Within HSE06, a defect pair of a hafnium dopant on a gallium site and a lithium dopant on a gallium site in β-Ga2O3 (No. 12) (charge +1, spin 1, on the Ga site with 4 O at a mean 1.84 Å and the Ga site with 6 O at a mean 2.00 Å, about C1 symmetry, nucleus: O with 3 Ga at 1.86 to 2.00 Å, 4.95 Å from the atom with the most spin) is found to have a net p spin on the atom (in its PAW sphere) of 0.106 electrons.
Within PBE0-D3(BJ)/SMD//B3LYP-D4, the aqueous cleavage of the Si-N bond of Si(NH2)F2-NHSiH3 (a cluster model of silicon nitride) by water (helped by NH3) (3 further explicit waters, etchant at 1 mol/L, associative path) (remark: this method missed its lab check) is found to have a Gibbs energy of the reactant complex relative to the separated reactants (25 °C) of 24.5 kJ/mol, a Gibbs energy of the first transition state relative to the separated reactants (Si-O forms and H transfer, 25 °C) of 42.7 kJ/mol, a Gibbs energy of the first intermediate relative to the separated reactants (adduct, 25 °C) of -8.2 kJ/mol, a Gibbs energy of the second transition state relative to the separated reactants (H transfer, 25 °C) of -9.4 kJ/mol, a Gibbs energy of the second intermediate relative to the separated reactants (adduct, 25 °C) of -27.6 kJ/mol and a Gibbs energy of the third transition state relative to the separated reactants (Si-O forms, 25 °C) of 17.8 kJ/mol.